Simulation summary

At the DD-PBE0 on HSE06 geometries level, Al on La's site next to Al on La's site in hexagonal La2O3 (P-3m1) (charge +1, spin 1/2, about C1 symmetry, nucleus: Al with 4 O at 1.77 to 1.86 Å and 1 Al at 2.65 Å, part of the defect, 5.96 Å from the atom with the most spin) shows a quadrupole coupling eQVzz/h of ²⁷Al of 12.1 MHz and a net spin on the atom (in its Voronoi cell) of 0.000 electrons.
According to DD-PBE0 on HSE06 geometries, a pair made of B on the Al site and the N self-interstitial in w-AlN (charge +2, spin 1/2, about Cs symmetry, nucleus: Al with 4 N at 1.85 to 1.94 Å, 2.74 Å from the atom with the most spin, mean of 2 alike) has a quadrupole coupling eQVzz/h of ²⁷Al of 8.62 MHz and a net spin on the atom (in its Voronoi cell) of 0.018 electrons.
According to PBEsol on HSE06 geometries, a pair made of C on the Al site and Ge on the Al site in α-Al₂O₃ (charge -1, spin 1/2, about C3 symmetry, nucleus: Al with 6 O at 1.89 to 1.94 Å, 2.95 Å from the atom with the most spin) (remark: this charge is never the stable one) has a quadrupole coupling eQVzz/h of ²⁷Al of 0.78 MHz and a net spin on the atom (in its Voronoi cell) of 0.013 electrons.
According to HSE, a pair made of Al on the Ga site and Mn on the Ga site in wurtzite GaN (P6₃mc) (charge -1, spin 5/2, about C1 symmetry, nucleus: Al with 4 N at 1.85 to 1.91 Å, part of the defect, 3.18 Å from the atom with the most spin) has a quadrupole coupling eQVzz/h of ²⁷Al of -3.97 MHz, a field-gradient asymmetry η of 0.31, a net spin on the atom (in its Voronoi cell) of 0.010 electrons, a net s spin on the atom (in its PAW sphere) of 0.001 electrons, a net p spin on the atom (in its PAW sphere) of 0.002 electrons and a net d spin on the atom (in its PAW sphere) of 0.002 electrons.
At the PBEsol on HSE06 geometries level, Al on Si's site next to Be on Si's site in 4H-SiC (P63mc) (4H polytype, charge 0, spin 1/2, on the hexagonal site of Si and the quasi-cubic site of Si, about Cs symmetry, nucleus: Al with 4 C at 1.95 to 2.08 Å, part of the defect, 4.46 Å from the atom with the most spin) (remark: the ground state is unsure; a mean over unlike nuclei or directions; may be spin-contaminated) shows a quadrupole coupling eQVzz/h of ²⁷Al of 9.26 MHz and a net spin on the atom (in its Voronoi cell) of 0.002 electrons.
According to DD-PBE0 on HSE06 geometries, a pair made of Al on the Hf site and Sc on the Hf site in o-HfO₂ (Pca2₁) (charge -1, spin 1/2, about C1 symmetry, nucleus: Al with 6 O at 1.91 to 2.03 Å, part of the defect, 1.91 Å from the atom with the most spin) (remark: this charge is never the stable one; the electron may be partly the host's own) has a quadrupole coupling eQVzz/h of ²⁷Al of -4.26 MHz and a net spin on the atom (in its Voronoi cell) of -0.009 electrons.